Within DFT (PBEsol), RuPt2NiAl4 in I4/mmm is found to have a density of states within about 0.4 eV of the Fermi level of 0.337 states/eV per atom. Neutral Sc(La) in LaScAgGa in F-43m (32-atom simulation cell) was studied in r2SCAN meta-GGA, where its mean outward shift of the defect site's first shell of neighbours equals -0.270 Å and its largest shift of a host atom equals 0.361 Å. Within DFT (PBEsol), neutral V(Fe) (site 1 of 6) in MnFe14Zn in Cmmm (32-atom supercell, elemental reference states) is found to have a formation energy of 2.46 eV. Ge substituting for B in AlBN2 in P3m1 (1 in 9) was studied in DFT (PBEsol), where its net spin moment of the cell equals 1 μB and its largest spin moment on one atom equals 0.128 μB. A sheet of RhPoBr in C2/m (2 layers) was studied in HSE06+D3, where its mean distance to the nearest neighbour equals 2.631 Å, its height between the outermost atoms equals 8.975 Å and its mean spacing of the layers equals 6.063 Å. Within HSEsol, MgCdS2 in Cm is found to have a calculated band gap of 3.00 eV. SrSiV2O8 in P-3 was studied in PET-OMAD-S (machine-learned potential), where its volume equals 13.3 Å³/atom. Within HSE06 hybrid DFT, neutral V(P) (site 2 of 3) in In5P3AsSb in Cm (30-atom supercell, elemental reference states) (remark: doubtful: it includes the strain energy of another functional's geometry) is found to have a formation energy of 2.78 eV. The (10-10) face of Y2ZrIr3 in P6_3/mmc (film thickness 9.8 Å) was studied in r2SCAN meta-GGA, where its mean distance to the nearest neighbour equals 2.741 Å, its distance between the film's outermost nuclei equals 8.306 Å and its shortest distance between two atoms equals 2.534 Å. A free-standing 2D crystal of SnZnS2 in Cm (2L) was studied in r²SCAN+D3(BJ)-ATM+SOC, where its cleavage energy equals 0.37 J/m2. Within HSE06 hybrid DFT, a neutral Li interstitial in CdZn4Se4Te in Cm (30-atom cell) is found to have a calculated widest gap near the Fermi level of 0.913 eV and a calculated gap between filled and empty levels of 0.000 eV. Within HSE06 hybrid DFT, Ag substituting for Cu in Ca2LaCu in P4mm (1 in 8) is found to have a density of states within about 0.4 eV of the Fermi level of 0.923 states/eV per atom. Al(Ge) in hexagonal MnCoGe (1 in every 12 substituted) was studied in HSE06 hybrid DFT (remark: doubtful: it includes the strain energy of another functional's geometry), where its substitution energy equals -0.07 eV. In the lab, BaF2 (Fm-3m) shows a band gap of 10.59 eV (fluorite, low temperature). cubic BaF2 in Fm-3m was studied in DSH, where its calculated widest gap near the Fermi level equals 12.27 eV and its calculated gap between filled and empty levels equals 12.27 eV. Within r²SCAN+SOC, Si(Cu) in stannite Cu2CdSnS4 in I-42m (1 in every 8 substituted) (remark: doubtful: it includes the strain energy of another functional's geometry) is found to have a substitution energy of 2.08 eV. Br(S) (site 2 of 10) in Hf2Zr2VS10 in P3m1 (1 in every 30 substituted) was studied in rVV10, where its substitution energy equals -0.01 eV. LaIrGa3 in I4mm was studied in PET-OMat-S (machine-learned potential), where its formation energy equals -0.67 eV/atom. The (100) face of MgNiIn in Pnma (film thickness 4.3 Å) was studied in HSE12s+SOC (remark: doubtful: it includes the strain energy of another functional's geometry), where its surface energy equals 1.02 J/m2. The (110) face of FePdAl2 in P4/mmm (film thickness 6.2 Å) was studied in DFT (PBEsol), where its density of states within about 0.2 eV of the Fermi level equals 0.952 states/eV per atom, its spin polarisation near the Fermi level equals -50.52 % and its largest spin moment on one atom equals 1.652 μB. Within r2SCAN meta-GGA, the (001) face of NiSiO3 in C2/c (film thickness 7.3 Å) (remark: doubtful: the cells may differ in a second way, such as a distortion that only some of them made, so their differences needn't come from the stated change) is found to have an electron affinity of 5.03 eV. Within MS2, a sheet of VPtSe4 (remark: doubtful) is found to have an electron affinity of 4.72 eV. Ge(P) (site 3 of 8) in In2GaAlP4 in Pm (1 in every 16 substituted) was studied in HSE06 hybrid DFT, where its calculated gap between filled and empty levels equals 0.000 eV. Within HSE12s, neutral V(Cu) (site 1 of 2) in Pd2Cu3 in C2/m (30-atom simulation cell) is found to have a density of states within about 0.4 eV of the Fermi level of 0.194 states/eV per atom. ScAgAl in P-62c was studied in HISS, where its calculated band gap equals 0.00 eV.